DFT results

We ran r2SCAN+SOC on the In_Pd× defect in Sc4Pd2CuIn [R-3m] (32-atom supercell) and found that its density of states within about 0.4 eV of the Fermi level is 0.650 states/eV per atom.
We ran HSE06 hybrid DFT on the O_P defect (site 2 of 2) in Ga4NP2As [Cm] (1 out of 8) (remark: doubtful: it includes the strain energy of another functional's geometry) and found that its substitution energy is -0.78 eV.
When Na2GeO3 [Cm] is calculated with GAM, the theoretical widest gap near the Fermi level is 3.179 eV and the theoretical gap between filled and empty levels is 3.179 eV.
We ran r2SCAN+SOC on the (100) surface of CaSc2Pd2 [P4/mbm] (3.9 Å film) and found that its work function is 3.35 eV.
When ZrGe (1 1 0) [Pnma] (6.8 Å thick layer) is calculated with DFT (PBEsol), the work function is 3.71 eV.
We ran HSE06 hybrid DFT on PdAu7 [Fm-3m] and found that its density of states within about 0.4 eV of the Fermi level is 0.216 states/eV per atom.
When a 2D sheet of Sb2S3 [P21/c] (number of layers: 1) is calculated with HSE06+D3, the cleavage energy is 0.22 J/m².
When Zn2SnAs3 (0 1 0) [Cc] (18.3 Å thick layer) is calculated with r2SCAN meta-GGA, the density of states within about 0.2 eV of the Fermi level is 0.434 states/eV per atom.
When Ti substituting for Ta in Zr2TaMoC4 [P1] (1 in 4) is calculated with HSE03+SOC (remark: doubtful: the cells may differ in a second way, such as a distortion that only some of them made, so their differences needn't come from the stated change), the density of states within about 0.4 eV of the Fermi level is 0.275 states/eV per atom.
We ran r2SCAN meta-GGA on Rb2AgBiCl6 (1 0 0) [I4/m] (7.3 Å thick layer) and found that its electron affinity is 3.46 eV.
When NaO2 [Pa-3] is calculated with r2SCAN meta-GGA, the formation energy is -0.74 eV per atom. In the lab, NaO2 (Fm-3m) shows a formation enthalpy of -260.2 kJ/mol (298 K).
We ran HSE06 hybrid DFT on Fe5GaAl4 [P4/mmm] (remark: doubtful) and found that its net magnetic moment is 0.75 μB per atom.